Crystal & Space group & Method & Result \\
\hline
TiNbMo2 & Fm-3m & DFT (r2SCAN) & Nb–Mo nearest-neighbor distance 2.76 Å; Ti–Mo nearest-neighbor distance 2.76 Å \\
Sr3Pb3Cu3O8Cl & No. 6 & r2SCAN+U+rVV10 & Cu–O nearest-neighbor distance 1.86 Å; Pb–O nearest-neighbor distance 2.11 Å; Sr–O nearest-neighbor distance 2.44 Å; Sr–Cl nearest-neighbor distance 3.18 Å \\
CrMnAs & P-62m & DFT (r2SCAN) & Mn–As nearest-neighbor distance 2.47 Å; Cr–As nearest-neighbor distance 2.59 Å \\
CeCu2Si2 & No. 139 & DFT (r2SCAN) & Cu–Si nearest-neighbor distance 2.40 Å; Ce–Si nearest-neighbor distance 3.12 Å \\
La6Ga5Al & No. 71 & DFT (r2SCAN) & La–Ga nearest-neighbor distance 3.25 Å; La–Al nearest-neighbor distance 3.29 Å \\
Tl2Ba2CuO6 & No. 64 & DFT (r2SCAN) & Cu–O nearest-neighbor distance 1.94 Å; Tl–O nearest-neighbor distance 2.00 Å; Ba–O nearest-neighbor distance 2.71 Å \\
C15H11ClO & P-1 & r2SCAN+rVV10 & C–H nearest-neighbor distance 1.08 Å; C–O nearest-neighbor distance 1.23 Å; minimum C–C interatomic distance 1.35 Å; C–Cl nearest-neighbor distance 1.74 Å \\
Rb2AgSrI5 & No. 36 & r2SCAN+rVV10 & Ag–I nearest-neighbor distance 2.78 Å; Sr–I nearest-neighbor distance 3.23 Å; Rb–I nearest-neighbor distance 3.58 Å \\
C13H9AgN4O3 & No. 9 & r2SCAN+rVV10 & C–H nearest-neighbor distance 1.08 Å; O–N nearest-neighbor distance 1.24 Å; C–N nearest-neighbor distance 1.31 Å; Ag–N nearest-neighbor distance 2.22 Å \\
FeCo5Ge3 & No. 193 & DFT (r2SCAN) & Co–Ge nearest-neighbor distance 2.32 Å; minimum Co–Co interatomic distance 2.48 Å; minimum Fe–Fe interatomic distance 2.48 Å \\
AgF2 & Immm & r2SCAN+rVV10 & Ag–F nearest-neighbor distance 2.12 Å \\
Ti3FeRh4 & No. 12 & DFT (r2SCAN) & Ti–Rh nearest-neighbor distance 2.55 Å; Fe–Rh nearest-neighbor distance 2.59 Å \\
Ni3Ti2Te3O16 & No. 8 & r2SCAN+U & Ti–O nearest-neighbor distance 1.71 Å; Te–O nearest-neighbor distance 1.88 Å; Ni–O nearest-neighbor distance 2.02 Å \\
CrRuSb6 & No. 12 & r2SCAN+rVV10 & Ru–Sb nearest-neighbor distance 2.61 Å; Cr–Sb nearest-neighbor distance 2.70 Å \\
Tl4GeSiS6 & No. 1 & r2SCAN+rVV10 & Si–S nearest-neighbor distance 2.09 Å; Ge–S nearest-neighbor distance 2.17 Å; Tl–S nearest-neighbor distance 2.96 Å \\
NbMnIrAl & No. 216 & DFT (r2SCAN) & Mn–Al nearest-neighbor distance 2.64 Å; Nb–Ir nearest-neighbor distance 2.64 Å; Nb–Mn nearest-neighbor distance 2.64 Å \\
Sr2Ag4Ga3Sn & No. 115 & DFT (r2SCAN) & Ag–Ga nearest-neighbor distance 2.58 Å; Ag–Sn nearest-neighbor distance 2.78 Å; Sr–Ag nearest-neighbor distance 3.44 Å \\
Zr2Ni4GaSb & No. 164 & DFT (r2SCAN) & Ni–Ga nearest-neighbor distance 2.47 Å; Ni–Sb nearest-neighbor distance 2.52 Å; Zr–Ni nearest-neighbor distance 2.63 Å \\
PmYbS3 & No. 63 & DFT (r2SCAN) & Yb–S nearest-neighbor distance 2.62 Å; Pm–S nearest-neighbor distance 2.78 Å \\
LuAgW2O8 & No. 12 & DFT (r2SCAN) & W–O nearest-neighbor distance 1.77 Å; Lu–O nearest-neighbor distance 2.25 Å; Ag–O nearest-neighbor distance 2.31 Å \\
Ag4Au7Ga & No. 2 & DFT (r2SCAN) & Au–Ga nearest-neighbor distance 2.55 Å; minimum Au–Au interatomic distance 2.80 Å; Ag–Au nearest-neighbor distance 2.81 Å \\
KNpH2F8 & No. 2 & r2SCAN+rVV10 & H–F nearest-neighbor distance 0.96 Å; Np–F nearest-neighbor distance 2.04 Å; K–F nearest-neighbor distance 2.65 Å \\
Sc(OH)3 & R-3 & DFT (r2SCAN) & O–H nearest-neighbor distance 0.98 Å; Sc–O nearest-neighbor distance 2.11 Å \\
Ba2AuIn5 & No. 63 & DFT (r2SCAN) & Au–In nearest-neighbor distance 2.76 Å; minimum In–In interatomic distance 2.96 Å; Ba–In nearest-neighbor distance 3.54 Å \\